compound; space group; system; theory; result
hexagonal YGaO3; P63cm; -; r2SCAN+rVV10; "shear modulus 80 GPa; Young's modulus 210 GPa"
cubic Co₇IrPt₂₄; Pm-3m, #221; (111) surface, slab: large; RPBE; "adsorption energy of H2O by RPBE -0.24 eV; adsorption energy of NH3 by RPBE -0.89 eV; adsorption energy of H2O less that of NH3 by RPBE 0.65 eV"